| crystal | symmetry | case | method | remark | result |
|---|---|---|---|---|---|
| tetragonal LaEr2Ga | P4/mmm | - | MACE-MPA-0 (machine-learned potential) | - | lowest optical phonon at the zone centre (negative if imaginary) 61.24 cm⁻¹ |
| monoclinic NaRbBi2O4 | C2 | - | r2SCAN+D3(BJ)-ATM | doubtful: it includes the strain energy of another functional's geometry | formation energy -1.5 eV per atom |
| orthorhombic TaAu | Cmme | at 20 GPa | HSE06 | - | lowest optical phonon at the zone centre (negative if imaginary) 56.89 cm⁻¹ |
| Fe3PbSb2 | P-6m2 | - | MACE-MPA-0 (machine-learned potential) | - | lowest optical phonon at the zone centre (negative if imaginary) 64.14 cm⁻¹ |
| tetragonal GaAl4N2P3 | I-4m2 | - | PBEsol | - | volume 16 Å³ per atom |
| trigonal HfTi3Zn2 | P-3m1 | on the lattice of HfTi3Al2 | r2SCAN | - | computed band gap 0.0 eV |
| tetragonal Er2BiS2 | I4/mmm | - | LDA | - | net magnetic moment 1.1 μB per atom |
| tetragonal NbNi2Zn3 | P4/mmm | - | r2SCAN | - | density of states within about 0.2 eV of the Fermi level 0.482 states/eV per atom; Drude plasma energy (mean over directions) 5.207 eV; Drude plasma energy (in the basal plane) 5.468 eV; Drude plasma energy (along c) 4.644 eV; resistivity times mean free path, ρλ (mean over directions) 10.27 10⁻¹⁶ Ω m²; resistivity times mean free path, ρλ (in the basal plane) 8.997 10⁻¹⁶ Ω m² |
| orthorhombic BeZnTe2 | Pmc21 | - | optB88-vdW | doubtful | mean electron effective mass 0.33 electron masses |
| rhombohedral NiMoO3 | R-3 | - | rVV10 | - | density of states within about 0.2 eV of the Fermi level 0.355 states/eV per atom; spin polarisation near the Fermi level 45.28 %; largest spin moment on one atom 1.179 μB |
| tetragonal CaY2InO | P4/mmm | - | rSCAN | - | formation energy -1.6 eV per atom |
| Cd2HgSTe2 | Imm2 | - | r2SCAN | - | density 6.190 g/cm³; mean distance to the nearest neighbour 2.711 Å; lattice constant a 4.506 Å; lattice constant b 4.508 Å; lattice constant c 18.82 Å; mean distance from the Hg site to its 4 nearest neighbours 2.724 Å |
| monoclinic Cs4IrO4 | C2/m | - | r2SCAN | - | lowest optical phonon at the zone centre (negative if imaginary) 56.82 cm⁻¹ |
| InMnVH6 | P312 | - | PBEsol | doubtful | lattice constant c 5.922 Å |
| CdHgSe2 | R3m | - | GAM | - | volume 32 Å³ per atom |
| LaBrI2 | Cmcm | +3% biaxial strain in the (010) plane, other dimensions held | optB88-vdW | - | energy relative to the unstrained cell 14.30 meV/atom; mean in-plane stress, positive in tension 1.894 GPa |
| tetragonal SrMgBeN2 | I4mm | - | r2SCAN | - | formation energy -0.7 eV per atom |
| tetragonal Mg5STe4 | I-4m2 | - | LDA | - | hole mass (harmonic mean over directions) 0.446 m_e |
| orthorhombic Ca2PF | Pmmn | - | r2SCAN | - | mean electronic relative permittivity 5.448; long-wavelength refractive index (mean over directions) 2.334 |
| rhombohedral SrCP2 | R-3m | - | LDA | - | volume 29 Å³ per atom |
| tetragonal Nb2Pd | I4/mcm | -1.6% biaxial strain in the (001) plane | PBEsol | - | lowest optical phonon at the zone centre (negative if imaginary) 87.55 cm⁻¹ |
| V2CN | P-6m2 | - | PET-OMat-S (machine-learned potential) | - | lowest optical phonon at the zone centre (negative if imaginary) 276.6 cm⁻¹ |
| hexagonal Nb2ZnC | P63/mmc | +1% biaxial strain in the (10-10) plane | PBEsol+DMFT | - | largest lasting moment of a d shell in the paramagnet 0.067 μB; largest instantaneous moment of a d shell 1.708 μB; mass enhancement of the quasiparticles 1.089 |
| monoclinic Au2Al2SeS3 | C2 | - | HISS | - | mean electron effective mass 0.29 electron masses |